Calculated properties

r²SCAN run on Ca3PdGa3Ge2 (P-62m), +3% biaxial strain in the (0001) plane, other dimensions held finished: mean distance to the nearest neighbour = 2.851 Å, shortest distance from Ca to its first shell of neighbours = 3.012 Å, longest distance from Ca to its first shell of neighbours = 3.723 Å
r²SCAN run on monoclinic Al9Cu2 (P2_1/c), strained +4.5% in shear between [010] and [100] finished: mean distance to the nearest neighbour = 2.486 Å, shortest distance from Al to its first shell of neighbours = 2.438 Å, longest distance from Al to its first shell of neighbours = 3.193 Å
r²SCAN run on orthorhombic FeSi2Sn (Cmcm), constrained to the FeAlSi2 lattice finished: mean distance to the nearest neighbour = 2.353 Å, mean distance from the Sn site to its 13 nearest neighbours = 2.741 Å
PBEsol run on tetragonal Co2Fe5Pd (I-4m2) finished: mean distance to the nearest neighbour = 2.436 Å, lattice constant a = 3.980 Å, lattice constant c = 11.69 Å
PBEsol run on trigonal C2HfV2 (P3m1), constrained to the HfTi2C2 lattice finished: mean distance to the nearest neighbour = 2.113 Å, mean distance from the V site to its first shell of neighbours = 2.100 Å
r²SCAN run on trigonal Ba3HfMn2O9 (P-3m1), strained +4.5% in shear between [0001] and [11-20] finished: mean distance to the nearest neighbour = 2.095 Å, shortest distance from Ba to its first shell of neighbours = 2.702 Å, longest distance from Ba to its first shell of neighbours = 2.932 Å
r²SCAN run on tetragonal ordered Mg0.4Hg0.6Se (I-4m2), constrained to the Mg2Hg3S5 lattice finished: mean distance to the nearest neighbour = 2.496 Å, mean distance from the Se site to its 4 nearest neighbours = 2.521 Å
r²SCAN run on tetragonal Ge4Pd3Sr2Zn (P-4m2), [001] axis strained by +1%, remaining dimensions unchanged finished: mean distance to the nearest neighbour = 2.715 Å, shortest distance from Ge to its first shell of neighbours = 2.549 Å, longest distance from Ge to its first shell of neighbours = 2.582 Å
PBEsol run on CaCu5-type LaNi5, strained +2.25% in shear between [0001] and [11-20] finished: mean distance to the nearest neighbour = 2.474 Å, shortest distance from Ni to its first shell of neighbours = 2.397 Å, longest distance from Ni to its first shell of neighbours = 2.457 Å
HSE06 run on trigonal GaHSiSr (P3m1), +2.4% (10-10) biaxial strain (remark: doubtful: two programs disagree under PBEsol) finished: mean distance to the nearest neighbour = 2.115 Å, shortest distance from Ga to its first shell of neighbours = 1.765 Å, longest distance from Ga to its first shell of neighbours = 1.765 Å
r²SCAN run on rhombohedral C3Fe6N2 (R-3m), constrained to the Al6C3N2 lattice finished: mean distance to the nearest neighbour = 1.960 Å, mean distance from the Fe site to its first shell of neighbours = 1.973 Å
r²SCAN run on Ti8CdCu3 (C2/m), +2.4% uniaxial strain along [001], other dimensions held finished: mean distance to the nearest neighbour = 2.762 Å, shortest distance from Ti to its first shell of neighbours = 2.752 Å, longest distance from Ti to its first shell of neighbours = 3.041 Å
HSE06 run on tetragonal Cd2SSe3Zn2 (P-42_1m), constrained to the Mg2Zn2SSe3 lattice finished: mean distance to the nearest neighbour = 2.435 Å, mean distance from the Cd site to its 4 nearest neighbours = 2.568 Å
HSE06 run on trigonal Cs2Li4O6Re (P-3m1), constrained to the Cs2Li4UO6 lattice finished: mean distance to the nearest neighbour = 2.171 Å, mean distance from the Re site to its 6 nearest neighbours = 1.931 Å
r²SCAN run on cubic CoHfNiSc (F-43m), strained +3.38% in shear between [001] and [110] finished: mean distance to the nearest neighbour = 2.669 Å, shortest distance from Sc to its first shell of neighbours = 2.668 Å, longest distance from Sc to its first shell of neighbours = 2.758 Å
r²SCAN run on rhombohedral BiF6Ti (R-3), [0001] axis strained by +1.5%, remaining dimensions unchanged finished: mean distance to the nearest neighbour = 2.015 Å, shortest distance from Bi to its first shell of neighbours = 2.281 Å, longest distance from Bi to its first shell of neighbours = 2.281 Å